Q: What does HSE give for tetragonal MnCoAl [#129] (remark: doubtful: the cell isn't fully relaxed)?
A: The density of states within about 0.4 eV of the Fermi level is 0.332 states/eV per atom, the spin polarisation near the Fermi level is -21.85 % and the largest spin moment on one atom is 3.621 μB.

Q: What does BEEF-vdW give for a neutral Pt vacancy (site 1 of 7) in Ru5Pt7 [Cm] (36-atom cell)?
A: The density of states within about 0.4 eV of the Fermi level is 1.077 states/eV per atom.